DFT results

crystal & symmetry & functional & result \\
\hline
Ga2Al5 & C2/c & r2SCAN & interband part of Im ε(ω) at a photon energy of 3 eV 5.7; interband part of Im ε(ω) at a photon energy of 5 eV 1.1 \\
La2In5Bi5 & C2/m, No. 12 & r²SCAN+rVV10 & interband part of Im ε(ω) at a photon energy of 3 eV 15; interband part of Im ε(ω) at a photon energy of 5 eV 5.6 \\
ScTi2Co2 & I4/mmm, No. 139 & r2SCAN & interband part of Im ε(ω) at a photon energy of 0.5 eV 43; interband part of Im ε(ω) at a photon energy of 0.75 eV 36; interband part of Im ε(ω) at a photon energy of 1 eV 27; interband part of Im ε(ω) at a photon energy of 1.25 eV 24; interband part of Im ε(ω) at a photon energy of 1.5 eV 24; interband part of Im ε(ω) at a photon energy of 2 eV 22 \\
ErIrGe & Pnma, No. 62 & r2SCAN & interband part of Im ε(ω) at a photon energy of 0.5 eV 25; interband part of Im ε(ω) at a photon energy of 0.75 eV 23; interband part of Im ε(ω) at a photon energy of 1 eV 22; interband part of Im ε(ω) at a photon energy of 1.25 eV 22; interband part of Im ε(ω) at a photon energy of 1.5 eV 20; interband part of Im ε(ω) at a photon energy of 2 eV 13 \\
Ti2Nb3Al4 & C2/m, No. 12 & r2SCAN & interband part of Im ε(ω) at a photon energy of 3 eV 19; interband part of Im ε(ω) at a photon energy of 5 eV 8.5 \\
Mg4PdZn2 & R-3m, No. 166 & r2SCAN & interband part of Im ε(ω) at a photon energy of 0.5 eV 76; interband part of Im ε(ω) at a photon energy of 0.75 eV 52; interband part of Im ε(ω) at a photon energy of 1 eV 42; interband part of Im ε(ω) at a photon energy of 1.25 eV 24; interband part of Im ε(ω) at a photon energy of 1.5 eV 15; interband part of Im ε(ω) at a photon energy of 2 eV 18 \\
AgAu5 & P-62m, No. 189 & r2SCAN & interband part of Im ε(ω) at a photon energy of 3 eV 7.1; interband part of Im ε(ω) at a photon energy of 5 eV 4.4 \\
MgAuZn & Cmcm & r2SCAN & interband part of Im ε(ω) at a photon energy of 3 eV 8.7; interband part of Im ε(ω) at a photon energy of 5 eV 3.4 \\
VMnFe & P3m1, No. 156 & r2SCAN & interband part of Im ε(ω) at a photon energy of 0.5 eV 67; interband part of Im ε(ω) at a photon energy of 0.75 eV 43; interband part of Im ε(ω) at a photon energy of 1 eV 28; interband part of Im ε(ω) at a photon energy of 1.25 eV 31; interband part of Im ε(ω) at a photon energy of 1.5 eV 33; interband part of Im ε(ω) at a photon energy of 2 eV 27 \\
LaPt4B & P6/mmm, No. 191 & r2SCAN & interband part of Im ε(ω) at a photon energy of 3 eV 16; interband part of Im ε(ω) at a photon energy of 5 eV 7.4 \\
Cu2AsTe4 & P-42m, No. 111 & r²SCAN+rVV10 & interband part of Im ε(ω) at a photon energy of 0.5 eV 48; interband part of Im ε(ω) at a photon energy of 0.75 eV 27; interband part of Im ε(ω) at a photon energy of 1 eV 19; interband part of Im ε(ω) at a photon energy of 1.25 eV 12; interband part of Im ε(ω) at a photon energy of 1.5 eV 7.9; interband part of Im ε(ω) at a photon energy of 2 eV 10 \\
Au2SiTe4 & I-42m, No. 121 & r²SCAN+rVV10 & interband part of Im ε(ω) at a photon energy of 3 eV 9.2; interband part of Im ε(ω) at a photon energy of 5 eV 7.2 \\